transition-state theory on r2SCAN+rVV10 gives the reaction C2H3O2* → C2H3O* + O* at a full inhibitor layer of acetic acid (bound by AcOH → C2H3O2* + ½ H2; 7.4 per nm²) on bare W(110) slab (in-plane cell area 1.48 nm²) (remark: this method missed its lab check on layers' densities and losses; the products may lie far above their lowest places; with estimated vibrations) a log10 of the reverse rate constant in s⁻¹ (250 °C) of 11.1.
transition-state theory on optB88-vdW//r2SCAN+rVV10 predicts that (cyclopentadienyl)tris(dimethylamido)hafnium adsorbed on a full inhibitor layer of octylphosphonic acid (bound by OctPO3H2 + OH* → PC8H18O3* + H2O; 4.1 per nm²), less one molecule per cell, on amorphous SiO2 with 4.1×10¹⁴ OH/cm² (in-plane cell area 1.45 nm²) (remark: not checked against measurements; one patch of a glass that a learned potential made; the reference layer relaxed to a lower form; the slab has a lower form; with estimated vibrations) has a Arrhenius activation energy of molecular desorption (250 °C) of 1.07 eV, a log10 of the rate constant of molecular desorption in s⁻¹ (150 °C) of 6.4, a log10 of the rate constant of molecular desorption in s⁻¹ (250 °C) of 8.8 and a log10 of the rate constant of molecular desorption in s⁻¹ (350 °C) of 10.5.
transition-state theory on optB88-vdW//r2SCAN+rVV10 predicts that the reaction [C2H5S]* + Ru(tmm)(CO)3 → [C2H5S]Ru(tmm)(CO)2* + CO (Ru(tmm)(CO)3 = tricarbonyl(trimethylenemethane)ruthenium) at a full inhibitor layer of diethyl disulfide (bound by Et2S2 → 2 C2H5S*; 2.8 per nm²) on pristine (100) surface of TiN (1.78 nm² periodic slab, gas held at 10 Pa) (remark: not checked against measurements; a higher saddle may lie on the way; from a constrained structure, not a true saddle; other bonds change too; with estimated vibrations) has a log10 of the reverse rate constant in s⁻¹ (250 °C) of 5.9.
HSE06-D3(BJ)//r2SCAN+rVV10 predicts that the reaction [C3H3N2]H* + HfCl4 → [C3H3N2]HfCl3* + HCl at a full inhibitor layer of imidazole (bound by imidazole + OH* → C3H3N2* + H2O; 3.3 per nm²) on amorphous HfO2 with 6.7×10¹⁴ OH/cm² (in-plane cell area 1.19 nm²) (remark: not checked against measurements; one patch of a glass that a learned potential made) has a reaction energy (from the separated reactants to the separated products) of -0.73 eV.
r2SCAN+rVV10 predicts that a full inhibitor layer of octylphosphonic acid (bound by OctPO3H2 → PC8H18O3* + ½ H2) on bare Ru(0001) slab (surface cell area 1.57 nm², 5.7 molecules nm⁻²) (remark: some protons have moved) has a mean length of the O-Ru bonds to the surface of 2.17 Å, a mean Bader charge of a molecule's largest adsorbed fragment of -0.60 e and a change in the cell's dipole moment from the uninhibited surface (positive if its positive end points outward) of 1.97 e Å.
RPBE//r2SCAN+rVV10 predicts that the reaction C6H9* + H2O → BuCCH + OH* at a full inhibitor layer of 1-hexyne (bound by BuCCH → C6H9* + ½ H2; 6.1 per nm²) on bare Cu(111) slab (in-plane cell area 1.48 nm²) (remark: r2SCAN+rVV10 missed its lab check on layers' densities and losses) has a transition-state energy (relative to the separated reactants) of 1.92 eV and a reaction energy (from the separated reactants to the adsorbed products) of 1.43 eV.